Calculated properties

r2SCAN gives rhombohedral Rb₄KH₅ (R3̄m) (-3% (0001) biaxial strain) a cell length a of 4.069 Å, a unit-cell parameter c of 52.45 Å, a ρ of 2.558 g/cm3, an average nearest-neighbour interatomic distance of 2.918 Å, a distance from potassium to the closest atom in its first coordination shell of 2.850 Å and a longest K bond length in the first coordination shell of 2.850 Å.